Calculations on orthorhombic InAlGaN$_{3}$ (space group Pmm2, #25) (2 + 2 superlattice) with DFT (PBE) yield an average distance from Al to its 4 nearest neighbors of 1.923 Å.